DFT results

Task: estimate the r²SCAN+rVV10 with HSE06 band edges result for the Pm-3m PdCu3(110)/F-43m SiC(110) interface (remark: this method failed a lab check: a barrier's change between two metals on one substrate).
Answer: electron barrier 0.726 eV and hole barrier 1.50 eV

Q: What does r²SCAN+rVV10 with HSE06 band edges give for Ccce AuSn4(110) on I41/a ZrGeO4(112) (remark: this method failed a lab check: a barrier's change between two metals on one substrate)?
A: The electron barrier is 2.10 eV and the hole barrier is 3.72 eV.

Task: estimate the r²SCAN+rVV10 with HSE06 band edges result for the P63/mmc Ti(10-10)/I41/amd Mg2NF(001) interface (remark: this method failed a lab check: a barrier's change between two metals on one substrate).
Answer: electron barrier 0.777 eV and hole barrier 2.90 eV

Task: estimate the r²SCAN+rVV10 with HSE06 band edges result for the Fm-3m LaBi(100)/P21/c Ag2SiS3(001) interface (remark: this method failed a lab check: a barrier's change between two metals on one substrate).
Answer: electron barrier 0.811 eV and hole barrier 1.70 eV